[LAK with a full core hole on r2SCAN geometries] amorphous InGaZnO₄ (a-InGaZnO₄), O atom (neighbours Ga at 1.85 Å (which has 4 O), Zn at 1.96 Å (4 O), Zn at 2.03 Å (4 O), In at 2.35 Å (6 O)), sample 3, generated by quenching, no defect introduced, smeared by 1 eV, energy axis anchored to the peak position measured for ZnO (remark: such values missed their lab check; a learned potential made the glass): onset of the O K-edge absorption (where the cross-section reaches 0.25 Mb) = 532.32 eV, centroid of the O K-edge absorption (over 528 to 548 eV) = 538.35 eV, peak energy of the O K-edge absorption (1st of 3 peaks) = 534.5 eV, peak energy of the O K-edge absorption (2nd of 3 peaks) = 537.0 eV, peak energy of the O K-edge absorption (3rd of 3 peaks) = 546.5 eV